Computed values

Formula & System & Theory & Remark & Transition-state energy (relative to the free gas and the empty glass) [eV] & Activation barrier (from the molecule's lowest state beside the bond) [eV] \\
\hline
a-SiOₓ (x = 1.5, Si$_{44}$O$_{66}$ model) & reaction Si-O + HCl → Si-Cl + H-O of one molecule with one Si-O bond, for a single 1.66 Å bond selected for its low transition-state energy, attacked Si coordinated by 2 O and 2 Si, leaving O by 2 Si, Si–O–Si angle 145° & rev-vdW-DF2 on r²SCAN+rVV10 geometries & barely checked against measurements; the glass is a bond-switching model; probably about 0.2 eV too low, to judge by coupled cluster on molecules & 0.21 & 0.57 \\